Simulation summary

At the r²SCAN with HSE06 band edges level, a N interstitial (N_i) in tetragonal ZrMgN2 (I4_1/amd) (in the growth that favours it most) (remark: further charges may be stable) shows a ΔE_f(q = +3) with the Fermi energy at the VBM of 2.36 eV, a ΔE_f(q = +2) with the Fermi energy at the VBM of 2.75 eV, a ΔE_f(q = +1) with the Fermi energy at the VBM of 3.40 eV, a ΔE_f(q = 0) with the Fermi energy at the VBM of 4.21 eV and a ΔE_f(q = -1) with the Fermi energy at the VBM of 5.44 eV.